Computed values

Task: estimate the r2SCAN+rVV10 result for AgSb₂TeSe₃ (R3̄m, rhombohedral).
Answer: field gradient Vzz (Ag) 6.50 ×10²¹ V/m², field gradient's asymmetry (Ag) 0.00, field gradient Vzz (Te) 10.3 ×10²¹ V/m², field gradient's asymmetry (Te) 0.00, field gradient Vzz (Se) 4.42 ×10²¹ V/m² and field gradient's asymmetry (Se) 0.48

Q: What does r2SCAN+rVV10 give for C17H11BrN2 (P-1)?
A: The mean Bader basin volume (C) is 10.6 Å³, the mean Bader basin volume (H) is 6.5 Å³, the mean Bader basin volume (N) is 13.3 Å³ and the mean Bader basin volume (Br) is 33.2 Å³.

Q: What does r2SCAN give for Ca₂LaMg (P4mm, tetragonal)?
A: The formation energy is -0.02 eV/atom.

Q: What does r2SCAN give for AgNiTe (F4̄3m, cubic)?
A: The shear modulus is 19.7 GPa, the Young's modulus is 55.4 GPa, the Poisson ratio is 0.40, the density is 8.60 g/cm³, the hydrostatic bulk modulus is 95.2 GPa and the universal anisotropy index is 0.17.

Task: estimate the r2SCAN result for Mg₃Ga₈ (C2/m, monoclinic).
Answer: formation energy -0.04 eV/atom

Q: What does r2SCAN give for MoCoNi₂ (Cmcm, orthorhombic)?
A: The shear modulus is 95.7 GPa, the Young's modulus is 252 GPa, the Poisson ratio is 0.32, the density is 9.75 g/cm³, the hydrostatic bulk modulus is 230 GPa and the universal anisotropy index is 0.30.

Task: estimate the r2SCAN result for Cu2HgSnTeS3 (Cm).
Answer: bulk modulus 63 GPa

Q: What does r2SCAN give for La₃AlGe (Fmmm, orthorhombic)?
A: The unscreened plasma energy of free electrons is 2.33 eV, the least unscreened plasma energy over polarisations is 1.50 eV, the lowest plasmon is 12.29 eV, the sunlight absorbed by an opaque piece is 41 %, the daylight through a 10 nm film is 19 % and the width of hyperbolic range is 0.00 eV.

Task: estimate the r2SCAN result for Ti₆CN (P3̄1c, trigonal).
Answer: states at the Fermi level 0.75 per eV per atom

Q: What does HSE06 give for ZnSiN2 (I-42d)?
A: The calculated band gap is 4.59 eV.

Task: estimate the r2SCAN result for Na₄Cd₃PaO₈ (R3̄m, rhombohedral).
Answer: magnetic moment 0.06 μB/atom

Task: estimate the r2SCAN+rVV10 result for CsFeS2 (Immm).
Answer: electron density of states mass 6.7 m_e, effective density of conduction states at 300 K 4.3e+20 per cm³, distance to the next conduction band of its spin 0.01 eV, hole mass 1.5 m_e, hole density of states mass 3.4 m_e and effective density of valence states at 300 K 1.6e+20 per cm³

Q: What does r2SCAN give for Pd₂Hg₅ (P4/mbm, tetragonal)?
A: The states at the Fermi level per eV per atom of its element (Pd 4d) is 0.37 and the states at the Fermi level per eV per atom of its element (Hg 5d) is 0.011.

Task: estimate the r2SCAN result for SiO₂ (Cmcm, orthorhombic).
Answer: shear modulus 51.4 GPa, Young's modulus 136 GPa, Poisson ratio 0.32, density 1.88 g/cm³, hydrostatic bulk modulus 126 GPa and universal anisotropy index 0.72
In the lab, SiO2 (amorphous) shows a shear modulus of 32 GPa (293 K), a Poisson's ratio of 0.17 and a bulk modulus of 36.9 GPa. In the lab, SiO2 (amorphous, vitreous silica) shows a Young's modulus of 72 GPa. In the lab, SiO2 (phase not stated) shows a density of 2.65 g/cm³ (crystalline).

Q: What does r2SCAN shifted to the HSE06 gap give for NaCuPO4 (P21/c)?
A: The onset of direct absorption at 1 per μm is 3.84 eV, the calculated onset above band gap is 0.10 eV, the onset of direct absorption at 10 per μm is 4.38 eV, the direct absorption at 589 nm is 0.00 per μm and the efficiency of an ideal solar cell 0.5 μm thick by direct absorption is 0.2 %.

Task: estimate the r2SCAN result for TiRh₂Au (P4/mmm, tetragonal).
Answer: nearest neighbours (Rh–Au) 2.73 Å and nearest neighbours (Ti–Rh) 2.73 Å